Computed values

formula & system & method & remark & result \\
\hline
gas-phase reaction MoCl5 + B(OH)(OSiH3)2 → Mo(OB(OSiH3)2)Cl4 + HCl & second reactant: a molecular model of boron's hydroxyl; surface modeled: silica & transition-state theory with Eckart tunneling on PW6B95-D3(BJ)//ωB97X-D3(BJ) & not checked against measurements & log10 k_HPL at 100 °C (k in cm³/molecule/s) -19.7; log10 k_HPL at 200 °C (k in cm³/molecule/s) -18.9; log10 k_HPL at 300 °C (k in cm³/molecule/s) -18.4; log10 k_HPL at 400 °C (k in cm³/molecule/s) -18.0 \\
second transition state in the aqueous oxidation of the Ge-Si bond of GeH2(SiH3)-SiH3 (a cluster model of SiGe) by HO2⁻ & no further explicit waters, etchant at 1 mol/L, multistep oxidation; at this point: Ge-O forms, Ge-Si breaks and O-O breaks & B3LYP-D4/C-PCM & - & Ge–Si distance to the leaving group 2.606 Å; modulus of the imaginary frequency ωi 401 cm^-1; Ge-O distance (forming bond) 2.624 Å; ∠(forming bond, bond to LG) 39 ° \\
bare Mo(110) substrate & ordered monolayer of the phosphonic acid C6H6F9O3P (R-PO(OH)2 → RPO3H* + ½ H2, R = 1H,1H,2H,2H-perfluorohexyl) & BEEF-vdW on rev-vdW-DF2 geometries & this kind of calculation missed its lab check & surface coverage that minimizes the energy per molecule (out of 2.38, 2.86 and 3.58) 3.58 molecules/nm² \\
bare (10-10)-oriented GaN surface & ordered monolayer of the thiol C8H18S (R-SH → RS* + H*, R = octyl, H* on a surface anion), packing density 4.06 molecules/nm², 2 per supercell & optB88-vdW on rev-vdW-DF2 geometries & not checked against measurements & average reaction energy per adsorbate (uncoated surface and gas as reference, negative = favourable) -3.64 eV \\
a-InGaZnO (In:Ga:Zn = 2:1:1) & mean spectrum of 8 random O atoms, pristine, quenched model 3, 1 eV broadening, energies calibrated against the measured ZnO peak & r2SCAN with a full core hole & not checked against measurements; a learned potential made the glass & σ_peak (O K-edge absorption, 1st of 2 peaks) 0.90 Mb; X-ray absorption cross-section σ at the 2nd of 2 O K-edge peaks 0.75 Mb \\
gaseous IrCp(NCMe)⁻ & doublet, anion of: (acetonitrile)(cyclopentadienyl)iridium & ωB97X-D3(BJ) & - & Hirshfeld charge on Ir -0.04 e; Hirshfeld charge on the Cp ligand -0.43 e; Hirshfeld charge on the acetonitrile ligand -0.53 e; Hirshfeld spin population ρ_spin(Ir) 0.77; Hirshfeld spin population on the Cp ligand 0.21; Hirshfeld spin population on the acetonitrile ligand 0.02 \\
a-InGaZnO (In:Ga:Zn = 2:2:1) & Zn atom (bonded to 4 O; 2.93 Å from the defect) at interstitial H (charge +1; as a hydroxyl; nearest metals Zn at 2.4 Å, In at 2.4 Å, Zn at 2.6 Å, Ga at 2.7 Å and Zn at 2.9 Å) & HSE06 on r2SCAN geometries & such values missed their lab check; a learned potential made the glass & ⁶⁷Zn quadrupole coupling C_Q (eQV_zz/h) -15.6 MHz \\
gaseous Ti(OMe)3 & name: trimethoxotitanium & CCSD(T)//ωB97X-D3(BJ) & not checked against measurements & first adiabatic ionization energy 6.56 eV \\
bimolecular gas-phase exchange MoF6 + SiH(CH3)3 → MoHF5 + SiF(CH3)3 & - & ωB97X-D3(BJ) & - & entropy of reaction at 298 K and 1 bar 23.4 J/(mol K); zero-point energy correction to the reaction enthalpy 2.2 kJ/mol \\
monoclinic hafnium(IV) oxide & complex formed by carbon substituting for oxygen and silicon substituting for hafnium, charge +3, spin 1/2, on the O site with 3 Hf at a mean 2.08 Å, about C1 symmetry, nucleus: Hf with 7 O at 2.04 to 2.42 Å, 3.2 Å from the atom with the most spin & HSE06 & the isotropic part lacks core polarization & ¹⁷⁷Hf principal hyperfine coupling constant (smallest in magnitude) 39.1 MHz; intermediate-magnitude principal value of the ¹⁷⁷Hf hyperfine tensor 39.3 MHz; ¹⁷⁷Hf A-tensor eigenvalue of largest magnitude 47.3 MHz \\
otherwise clean silicon(001)-2×1 with one carbon atom in the nearest like top site not bonded to the site & reaction SiH2* → SiH* + H* (decomposition of an adsorbed fragment; the group's H moves to a surface Si atom that is bonded to its site) bridging neighbouring atoms of two dimers in one row (Si and Si), 2.36 nm² surface cell & r2SCAN+rVV10 & a state with two lone dangling bonds may have a lower, spin-polarized form & ZPE correction to the reaction energy -0.01 eV \\
the gas-phase reaction La(SH)3 → La(SH)2 + SH & - & r2SCAN-D4//PBE0-D3(BJ) & not checked against measurements & bond dissociation enthalpy, ΔH_298 385.0 kJ/mol \\
a free-standing (101) film of 4 cation layers cut from anatase (I41/amd) TiO2 & 2×1 cell, with 5 H2O taken up on each face per 39 Å² cell & LDA on r2SCAN+rVV10 geometries & not checked against measurements; some molecules are loosely bound and turn easily; sensitive to the arrangement of H & size of the vacuum-level shift from one face to the other 0.02 eV \\
atomic S adsorbed on bare Si(100), with buckled dimers (p(2×2)) & coverage 0.85 per nm² & ωB97M-V//r2SCAN+rVV10 & the same calculation in r2SCAN+rVV10 missed its lab check & adsorption energy (negative if bound) -4.90 eV \\
gaseous GeF3Cl & name: chlorotrifluorogermane & ωB97X-D3(BJ) & - & zero-point energy 0.241 eV; lowest harmonic wavenumber ν̃_min 170 cm^-1; maximum harmonic vibrational wavenumber 782 cm^-1 \\
CoO(100) at zero adsorbate coverage & reaction Co(hfac)2* + 2 H* (on O) → Co vacancy holding 2 H + Co(hfac)2(g) at a top Co atom (originally bonded to 5 O), 1.42 nm² surface cell & rev-vdW-DF2//r2SCAN+rVV10 & not checked against measurements; a structure isn't fully relaxed; another spin state is close in energy; crowded by its periodic images; its electronic state is in doubt & desorption energy of the etching product 2.45 eV \\